Computed values

Li2ClF (P4/mmm), (110) surface, 7.2 Å film by SevenNet-l3i5 (machine-learned potential) (remark: doubtful: the cells may differ in a second way, such as a distortion that only some of them made, so their differences needn't come from the stated change) → surface energy -0.1 J m⁻²
wurtzite AlN, zinc dopant on an aluminum site, 5.56% Zn by GGA-PBEsol → lattice constant a 3.132 Å, c-axis lattice parameter 4.999 Å, mean dopant-site bond length (CN = 4) 2.001 Å, atomic volume change ΔΩ/Ω<sub>0</sub> 0.771 %